{"compound": "cobalt tin fluoride (CoSnF6)", "space_group": "R-3", "method": "r2SCAN meta-GGA", "isotropic shear modulus μ (Hill approximation) [GPa]": 27.22, "Young's modulus (Voigt–Reuss–Hill average) [GPa]": 62.27, "second-order elastic constant C11 [GPa]": 54.94, "second-order elastic constant C12 [GPa]": -4.64, "second-order elastic constant C13 [GPa]": 28.82, "second-order elastic constant C33 [GPa]": 84.84}